Task: estimate the r2SCAN+rVV10 result for Zn/Sn co-substituted wurtzite GaN with cation-site fractions of 16.7% Zn and 16.7% Sn (unstressed, one Ga32Zn8Sn8N48 SQS, +P to −P along the lowest unconstrained path located, 48 f.u. switched).
Answer: transition-state volume per cation 24.56 Å³, c/a ratio at the saddle point 1.644 and theoretical bandgap (at the transition state) 0.63 eV

Task: estimate the rev-vdW-DF2 result for the elementary step CH3CH(CH3)OH(ads) → CH3CH(CH3)O(ads) + H(ads) on Mo(110) at a toluene precoverage of 1.1 nm⁻² (periodic surface cell of 1.75 square nanometres) (remark: this method missed its lab check on clean surfaces' barriers; any barrier to entering the layer is left out).
Answer: apparent activation barrier, referenced to the gas-phase reactant -0.67 eV

Task: estimate the LAK on r2SCAN geometries result for an In atom (neighbours O at 2.10, 2.12, 2.20 and 2.22 Å; H at 1.83 Å; nearest metal In at 3.04 Å; 1.83 Å from the defect) at an O vacancy with one H 2.5 Å away (charge -1; as H on metal; the missing O was bonded to 3 In and 1 Zn; the metals nearest to the vacant site are In at 1.6 Å, In at 1.8 Å, Zn at 2.7 Å, In at 2.7 Å and In at 3.3 Å) in amorphous In-Ga-Zn oxide (In:Ga:Zn = 5:1:3) (remark: such values missed their lab check, which had only other elements; a learned potential made the glass; metals trap two of the electrons, and in HSE06 such forms are almost never as stable as charge +1).
Answer: ¹¹⁵In quadrupolar coupling constant C_Q 267 MHz and quadrupolar asymmetry 0.62

Task: estimate the ωB97X-D3(BJ) result for the gas-phase ligand exchange Ir(acac)(cod) + AlCl3 → Ir(cod)Cl + Al(acac)Cl2 (acac: acetylacetonate, cod: 1,5-cyclooctadiene).
Answer: TS entropy at 298 K and 1 bar relative to separated reactants (singlet pathway, step 1 of 2) -180.4 J/(mol K) and zero-point energy contribution to the transition-state enthalpy relative to the separated reactants (singlet pathway, step 1 of 2) 0.6 kJ mol⁻¹

Task: estimate the HSE06 result for a pair made of P at the Si position and vanadium at the Si position in 4H-silicon carbide (most stable geometry for each charge state) (remark: the pair may not be bound; not checked against measurements).
Answer: ε(2+/+) − Ev 0.54 eV, linear pressure coefficient of ε(+2/+1) − E_VBM 10 meV/GPa and pressure coefficient of the (+2/+1) transition level relative to the conduction band, as depth below the CBM -8 meV/GPa

Q: What does HSE06 give for Mo on W's site next to interstitial H in 2H-WSe2 (P63/mmc) (2H polytype, at the measured lattice, charge 0, C2v symmetry)?
A: The mean H–W distance over 2 neighbors of the defect H atom in a 72-site cell with one k-point is 1.847 angstrom.

Task: estimate the ωB97M-V/C-PCM//B3LYP-D4 result for Si-N bond scission by aqueous H3PO4 in Si(OH)3-N(SiH3)2 (a model cluster for Si3N4) (3 extra explicit H2O, [etchant] = 1 M, associative pathway) (remark: this method missed its lab check).
Answer: free energy of the pre-reaction complex with respect to the isolated reactants at 25 °C 8.7 kJ mol⁻¹

Q: What does HSE06 on r2SCAN geometries give for an In atom (with a share of the trapped electrons; neighbours O at 2.06, 2.14 and 2.16 Å; nearest metal Zn at 2.99 Å; 1.23 Å from the defect) at an O vacancy (charge 0; the missing O was bonded to 3 In and 1 Zn; nearest metals In at 1.2 Å, In at 2.2 Å, In at 2.4 Å, Zn at 2.6 Å and In at 3.6 Å) in amorphous ternary oxide containing indium and zinc in a mole ratio of 2 to 1 (remark: such values missed their lab check, which had only other elements; a learned potential made the glass; it may ionize in a larger cell)?
A: The ¹¹⁵In quadrupolar coupling constant C_Q is -254 MHz and the quadrupolar asymmetry is 0.75.

Q: What does HSE06 on r2SCAN+rVV10 geometries give for a two-layer ZrSSe on ZrSe2 heterostructure in the AbC AcB stacking, with Se-Zr-S sequence from the bottom in the top layer (stacking notation starts at the bottom, capitals mark anions, common in-plane lattice imposed on the layers) (remark: not checked against measurements)?
A: The valence band edge Ev at the zone centre relative to the vacuum above the top surface is -5.984 eV, the fraction of the VBM probability density in layer 1 from the bottom is 99 %, the fraction of the VBM probability density in layer 2 from the bottom is 1 %, the CBM at M vs. vacuum (top surface) is -4.914 eV, the layer 1 contribution to the CBM (layers counted from the bottom) is 7 % and the layer 2 contribution to the CBM (layers counted from the bottom) is 93 %.

Q: What does HSE06 give for As on N's site next to Fe on Ga's site in wurtzite GaN (P63mc) (charge +1, spin 2, about C3v symmetry, nucleus: Ga with 4 N at 1.94 to 2.00 Å, 4.66 Å from the atom with the most spin) (remark: may be spin-contaminated; the isotropic part lacks core polarization)?
A: The ⁶⁹Ga isotropic hyperfine coupling is 1.61 MHz and the dipolar hyperfine coupling T(⁶⁹Ga) (A∥ = A_iso + 2T) is 0.60 MHz.

Q: What does r2SCAN+rVV10 on r2SCAN geometries give for an Ti atom dissolved interstitially in amorphous Al3O3N (net charge 0, mean of the cells) (remark: not checked against measurements; a learned potential made the glass; charge or spin leaves the guest in some cells)?
A: The effective migration barrier over 10 Å, measured from the lowest site is 3.13 eV.

Task: estimate the RPBE on rescaled r2SCAN geometries result for interstitial He in TaC (Fm-3m) (most stable site, He next to 4 C and 4 Ta, He taken from He gas) (remark: not checked against measurements).
Answer: solution energy E_sol excluding zero-point energy 6.08 eV and energy of solution corrected for zero-point vibrations using r2SCAN frequencies 6.22 eV

Task: estimate the RPBE//rev-vdW-DF2 result for Ni(CH2CHCH2)2 on Si-terminated NiSi2(111) with 7.8 Cl atoms per nm² preadsorbed (periodic surface cell of 1.15 square nanometres) (remark: the same calculation in rev-vdW-DF2 missed its lab check on clean surfaces; it may split as it lands).
Answer: binding energy to the surface (negative if bound) 0.08 eV

Task: estimate the r2SCAN result for MgZnO2 (Pmc21) with 12.5% of the Zn sites occupied by W (2.6×10²¹ cm⁻³) (ordered alloy, periodic neutral dopants, undoped r2SCAN lattice, site symmetry m, no SOC) (remark: not checked against measurements; the host is distorted throughout the cell; another form is close in energy, and other methods may prefer it; the valence band edge is ill-defined).
Answer: theoretical band center of the lowest spin-majority impurity band in the band gap, measured from the valence band maximum 1.63 eV, theoretical lower edge of the lowest majority-spin in-gap impurity band relative to the VBM 1.10 eV, theoretical top of the lowest majority-spin impurity band in the gap above the valence band edge 1.82 eV, filling of the lowest majority-spin dopant-induced band inside the gap 100 %, W-projected weight of the lowest spin-majority gap impurity band 5 % and fraction on the neighbours of W of the lowest majority-spin impurity band in the gap 3 %

Q: What does r2SCAN ΔSCF on r2SCAN+rVV10 geometries give for an As atom (bonded to 3 H, and to Hf of the surface) of intact adsorbed AsH3 on hydroxylated monoclinic HfO2(001) surface (7.6 bridging OH/nm²) (adsorbate coverage of 0.95 per nm²) (remark: not checked against measurements)?
A: The As 3d5/2 binding energy shift relative to As bonded to 3 H in gas-phase AsH3 is -0.80 eV, the initial-state contribution to the arsenic 3d5/2 chemical shift from arsenic with 3 bonded hydrogen neighbours in AsH3 vapour is 0.73 eV and the screening term in ΔEB(As 3d5/2) relative to As bound to 3 H in AsH3(g) is -1.53 eV.

Q: What does G0W0@ωB97X-D3(BJ)//ωB97X-D3(BJ) give for gaseous W(CO)5(py) (name: pentacarbonyl(pyridine)tungsten) (remark: not checked against measurements)?
A: The ionization energy of occupied level 1, counted from the highest, degenerate levels grouped is 7.2 eV, the ionization energy of occupied level 2, counted from the highest, degenerate levels grouped is 7.6 eV, the ionization energy of occupied level 3, counted from the highest, degenerate levels grouped is 10.6 eV, the ionization energy of occupied level 4, counted from the highest, degenerate levels grouped is 11.5 eV, the ionization energy of occupied level 5, counted from the highest, degenerate levels grouped is 11.9 eV and the ionization energy of occupied level 6, counted from the highest, degenerate levels grouped is 13.3 eV.

Q: What does PBEsol on HSE06 geometries give for Rh_Mg in rock-salt magnesium oxide (charge +2, spin 1/2, about D4h symmetry, nucleus: Rh with 6 O at 1.99 to 2.04 Å, part of the defect and with the most spin)?
A: The local spin population from Voronoi analysis is 0.591 electrons.

Task: estimate the HSE06 on r2SCAN geometries result for an O atom (bonded to 3 In; 3.10 Å from the defect) at an O vacancy holding one H (charge -1; as H on metal; the missing O was bonded to 2 In and 2 Ga; nearest metals Ga at 1.7 Å, Ga at 1.9 Å, In at 2.9 Å, In at 3.4 Å and In at 3.4 Å) in amorphous In-Ga-Zn oxide (In:Ga:Zn = 3:2:1) (remark: such values missed their lab check; a learned potential made the glass; it may ionize in a larger cell; metals trap two of the electrons, and in HSE06 such forms are almost never as stable as charge +1; includes a lasting rearrangement of the glass).
Answer: ¹⁷O quadrupolar coupling constant C_Q 4.91 MHz

Q: What does r2SCAN with half a core hole give for the O atom (of those within 4 Å) whose 1s level changes most at an O vacancy (charge 0) in a-InGaZnO4 at a low density of 4.75 g/cm³ (remark: such values missed their lab check; a learned potential made the glass; some sites aren't minima in HSE06; some sites include a lasting rearrangement of the glass)?
A: The site-to-site variation in the centroid shift of the oxygen K-edge absorption spectrum (1σ, 32 sites) is 0.21 eV, the change in centroid energy of an atom's O K-edge absorption on introducing the defect, averaged over the 5 sites with a first coordination shell of 2 In and 1 Ga is 0.06 eV, the change in centroid energy of an atom's O K-edge absorption on introducing the defect, averaged over the 5 sites with a first coordination shell of 2 In and 1 Zn is -0.01 eV and the centroid shift of the O K-edge X-ray absorption, same atom with versus without the defect, mean over 6 sites bonded to 1 In, 1 Ga and 1 Zn is -0.15 eV.

Task: estimate the LAK on r2SCAN geometries result for an O atom (bonded to 3 Ga; 3.48 Å from the defect) at interstitial H (charge +1; as a hydroxyl; nearest metals Ga at 2.4 Å, Ga at 2.4 Å, Ga at 2.5 Å, Ga at 2.5 Å and Ga at 2.6 Å) in amorphous Ga2O3 (remark: such values missed their lab check; a learned potential made the glass).
Answer: ¹⁷O quadrupolar coupling constant C_Q 6.49 MHz

Q: What does HSE06 + transition-state theory with a kT/h prefactor give for an N DB with three Ga back bonds near the Al2O3/(0001) GaN interface (1.0 Å into the GaN from interface 2, the N face, (000-1), of GaN against Al2O3, total charge 0, reaction: N-H + H′2 → N-H′ + HH′) (remark: one path at one site in one model; not checked against measurements)?
A: The log10 of the ZPE-corrected forward rate constant in s⁻¹ at 125 °C is -25.9, the log10 of the ZPE-corrected forward rate constant in s⁻¹ at 400 °C is -9.8, the log10 kr (s⁻¹, ZPE-corrected, T = 125 °C) is -25.9 and the log10 kr (s⁻¹, ZPE-corrected, T = 400 °C) is -9.8.

Q: What does ωB97M-V/SMD//B3LYP-D4 give for the aqueous cleavage of the Ge-Si bond of Ge(OH)-Si at a corner of a ten-atom cage cut from silicon and capped with H, as on a (111) face, with Si elsewhere (a cluster model of SiGe) by HF (3 additional explicit water molecules, 1 M etchant, direct pathway without an adduct, not the lowest path found) (remark: this method missed its lab check; rough, as a constrained structure stands in for a saddle; ωB97M-V's barriers for Ge and SiGe are far above those from measured etch rates)?
A: The maximum Gibbs energy rise from the reactants or any minimum to a later transition state at 25 °C is 153.2 kJ mol⁻¹.

Q: What does rev-vdW-DF2 give for an ordered monolayer of the phosphonic acid C4H11O3P (R-PO(OH)2 → RPO3* + H2, R = butyl) on adsorbate-free Ag(111) surface (areal density 3.97 nm⁻², 2-molecule supercell) (remark: this kind of calculation missed its lab check; such tilts were far too large)?
A: The average angle between the molecular tails and the surface normal is 53.5 deg.

Q: What does RPBE//r2SCAN+rVV10 give for the reaction O-H* + Si2Cl6 → O-Si(SiCl3)Cl2* + HCl (first ligand exchange; SiCl3 = trichlorosilyl) on OH/H-terminated Si(100)-(2×1) (one of each per dimer, all OH on the same side of the dimer row) (computational cell spanning 1.18 nm^2) (remark: not checked against measurements)?
A: The energy change on reactant adsorption (adsorbed minus separated) is 0.64 eV, the energy of the separated products relative to the separated reactants is 0.06 eV, the reaction energy from isolated reactants to adsorbed products (before desorption) is 0.64 eV and the energy required to desorb the gaseous product is -0.58 eV.